Computed values

1. InGa5P3Sb3 in P3m1: MACE-MPA-0 (machine-learned potential) cell volume per atom 26.3 Å3/atom
2. NiAg8 in I4/mmm: r²SCAN (remark: without LO-TO splitting) maximum zone-center phonon frequency (no LO-TO splitting) 166 cm^-1
3. GaAl2As2Sb in I-4m2: GGA-PBEsol formation energy -0.26 eV per atom
4. Ti3RuCu4 in P4/mmm: MACE-MPA-0 (machine-learned potential) cell volume per atom 13.8 Å3/atom
5. MgIn2O4 in R3m: DD-RSH-CAM calculated bandgap 4.26 eV
6. Ta3Ru4Cu in Pmmm, +4.5% uniaxial strain parallel to [001]: WC density of states N(E) averaged over approximately EF ± 0.2 eV 0.372 states/eV per atom
7. BaCu4P2 in Cmmm: MACE-MPA-0 (machine-learned potential) (remark: without LO-TO splitting) maximum zone-center phonon frequency (no LO-TO splitting) 313 cm^-1
8. In2BAl2Sb5 in Imm2: SCAN+rVV10 cell volume per atom 28.5 Å3/atom
9. KPS in P21/m: HSE (remark: doubtful: it includes the strain energy of another functional's geometry) formation energy -0.70 eV per atom
10. Na2AuBi in Cmcm: GGA-PBEsol lowest optical phonon frequency at Γ (imaginary shown as negative) 39.09 cm^-1
11. TaV2Si6 in C222: DFT-LDA density of states N(E) averaged over approximately EF ± 0.2 eV 0.488 states/eV per atom
12. Ra2ZnWO6 in Fm-3m: PET-MAD-S 1.6 (machine-learned potential) (remark: without LO-TO splitting) maximum zone-center phonon frequency (no LO-TO splitting) 695 cm^-1